Simulation summary

formula	symmetry	case	theory	remark	E_vac − EF [eV]
(11-20)-oriented MgYAlGe2 surface	P3m1, no. 156	thickness t = 6.4 Å	DFT-LDA	-	4.40
(100)-oriented Sn5Se5S surface	C2/m, no. 12	thickness t = 12.2 Å	HSE12s	-	5.34
(110)-oriented Mn3Au4 surface	I4/mmm, no. 139	thickness t = 4.7 Å	DFT (r2SCAN)	not the ground state	4.44
CaCuBi	P4/nmm	(100) surface, 11.3 Å film	vdW-DF-cx	-	3.32
AlB2-type YB2	P6/mmm	(10-11) surface, 20.5 Å film	DFT (PBEsol)	-	3.23
Sc3Ru2Ir	-	slab cut parallel to the (10-10) plane, ≈8-Å-thick layer, film plane {211} in the underlying cubic frame, outermost Ir exchanged for Rh	hybrid DFT (HSE06)	-	3.58
Mo2ReSe6	Cm	sheet, 2 layers	r²SCAN+D3(BJ)	-	4.12
IrSn2	-	slab cut parallel to the (311) plane, ≈8 Å thick, Sn → Ge substitution at the outermost Sn sites	DFT (r2SCAN)	-	4.71